First-principles data

- MeC(NMe)2* + N2H4* → MeC(NMe)(NHMe)* + NH2NH* on Cu(111), HMe-amd: N,N'-dimethylacetamidine, Me-amd: N,N'-dimethylacetamidinate: optB88-vdW//rev-vdW-DF2 (remark: the same calculation in rev-vdW-DF2 missed its lab check) energy barrier measured from the isolated adsorbed reactants 0.47 eV
- gas-phase dissociative electron attachment e⁻ + SH(NMe2) → SH + NMe2⁻: PBE0-D3(BJ)//ωB97X-D3(BJ) (remark: not checked against measurements) reaction threshold energy from thermochemistry at 0 K 2.04 eV
- gas-phase ion-pair formation e⁻ + ZnEt(SiMe3) → Zn(SiMe3)⁺ + C2H5⁻ + e⁻: ωB97M-V//ωB97X-D3(BJ) (remark: not checked against measurements) reaction threshold energy from thermochemistry at 0 K 8.82 eV
- substitutional I at the Ti site 2.8 Å below the Si/Ti-terminated C54-TiSi2(131) surface, off-site relaxation of I, indices for a cell with a < b < c: rev-vdW-DF2 (remark: this method missed its lab check on pure metals; a host atom moved far off its site; metastable, as a structure with a displaced host atom lies over 1 eV lower) I_Ti defect formation energy with chemical potentials fixed by gas-phase HI minus ½ H2 for I and the elemental solid for Ti 5.52 eV
- amorphous indium-zinc oxide (1:3 In:Zn), Zn atom (bonded to 4 O; 3.62 Å from the defect) at an O vacancy holding two H (charge 0; as two H on metals; the missing O was bonded to 3 In and 1 Zn; nearest metals In at 2.1 Å, Zn at 2.1 Å, In at 2.2 Å, In at 2.6 Å and Zn at 2.9 Å): LAK on r2SCAN geometries (remark: such values missed their lab check; a learned potential made the glass) ⁶⁷Zn NQCC (C_Q) -18.2 MHz
- amorphous-phase InGaZnO4, O atom (bonded to 3 In and 1 Zn; 3.75 Å from the defect) at interstitial H (charge +1; as a hydroxyl; nearest metals In at 2.5 Å, In at 2.7 Å, In at 2.7 Å, Ga at 2.7 Å and Ga at 2.8 Å): r2SCAN meta-GGA (remark: such values missed their lab check; a learned potential made the glass) ¹⁷O quadrupolar coupling constant C_Q -2.07 MHz, EFG asymmetry parameter η 0.58
- amorphous Si3N4 with 4.3 NH2 and 4.3 NH per nm², C atom (bonded to 3 H and C) of intact adsorbed BuNH2, coverage 0.86 per nm²: HSE06 ΔSCF on r2SCAN+rVV10 geometries (remark: its lab check passed, but had no case like this; one small patch, and a learned potential made the glass; the surface is metastable, as it has a lower form; a bond of the surface opens) C 1s core-level binding energy (CLBE, from the surface's pre-adsorption vacuum level, aligned to one measured peak) 290.11 eV
- a-InGaZnO (In:Ga:Zn = 2:3:1), O vacancy (charge +1; the missing O was bonded to 1 In and 2 Ga; nearest metals Ga at 1.8 Å, In at 2.1 Å, Ga at 2.6 Å, Ga at 3.4 Å and Ga at 3.7 Å): HSE06 on r2SCAN geometries (remark: not checked against measurements; a learned potential made the glass; this form is never the stable one in HSE06) standard deviation σ of the entire In, Ga and H hyperfine pattern in ESR 176.8 mT, standard deviation of the complete electron paramagnetic resonance line shape from hyperfine coupling to all indium, gallium and hydrogen nuclei but the single largest contributor 37.9 mT, spin participation ratio (as a fraction of a cell of about 170 atoms) 0.048